DFT results

| Crystal | Space group | Case | Method | Remark | Result |
|---|---|---|---|---|---|
| cubic ordered Ga0.25Al0.75P | P-43m, no. 215 | Pd_i, an ordered alloy | DFT-r2SCAN | the spin is unsure; a lower state may be missing | unpaired electrons (charge +1) 1; unpaired electrons (charge 0) 0.0; local moment on the Pd atom (charge +1, in its PAW sphere) 0.37 μB |
| luzonite Ga0.75Al0.25As | P-43m, no. 215 | Nb_Ga, an ordered alloy | DFT-r2SCAN | the spin is unsure | unpaired electrons (charge +2) 0.0; unpaired electrons (charge +1) 1; unpaired electrons (charge 0) 2; local moment on the Nb atom (charge +1, in its PAW sphere) 0.73 μB; local moment on the Nb atom (charge 0, in its PAW sphere) 1.35 μB |